Calculated properties

HSE06 hybrid DFT run on rhombohedral Ti3MoC4 (R-3m) finished: incompressibility = 303 GPa
DFT (PBEsol) run on Ga2AlB2Sb5 (Cm) finished: incompressibility = 65 GPa